With PBE0-D3(BJ), we obtain for gaseous PbMe4 a Pb-C distance (centre to ligand) of 2.225 Å, an intrinsic atomic orbital charge on the central Pb of 1.04 e and a Bader charge on the central Pb of 1.20 e.